{"formula": "zinc-blende ZnO", "case": "neutral O-site vacancy, 32-atom cell, Zn-rich", "xc": "DFT-PBE", "formation energy [eV]": 0.83}